formula; symmetry; case; theory; bulk elastic modulus [GPa]
La-Ag-Al compound La5Ag4Al; P4/mmm, tetragonal; -; PET-OMAD-S (machine-learned potential); 52
GeHf3O; Cmcm, orthorhombic; -; SevenNet-l3i5 (machine-learned potential); 154
Ir3Pt9Al4; Amm2; -; SevenNet-l3i5 (machine-learned potential); 239
zinc nickel bromide (ZnNi2Br6); P-31m, trigonal; using the CdNi2Br6 cell parameters; r2SCAN+rVV10; 19
YWO4; Cmmm; -; MACE-MPA-0 (machine-learned potential); 169
Hf-Fe-Pd compound HfFe4Pd; F-43m, cubic; -; r2SCAN; 163
titanium platinum silicide (TiPtSi); P-62m, hexagonal; -; PBEsol; 205
francium potassium sodium antimonide (FrKNaSb); P-3m1, trigonal; -; r2SCAN; 11
Ba2BiNbO6; C2/m; -; r2SCAN; 134
Ag2LiSbSe4; I-4, tetragonal; -; PET-MAD-S 1.6 (machine-learned potential); 37
Fe-Pd compound Fe3Pd8; C2/m, monoclinic; -; SevenNet-l3i5 (machine-learned potential); 152
TaNi5; F-43m; -; EAM (force field); 158
Ge2Mo3Si4; C2, monoclinic; -; PET-OMAD-S (machine-learned potential); 192
Ag6PNbS8; P-4m2; -; MACE-MPA-0 (machine-learned potential); 21
CdBe3S3Te; R3m; -; N12; 73
As2CS3Y6; C2/m, monoclinic; -; MACE-MPA-0 (machine-learned potential); 79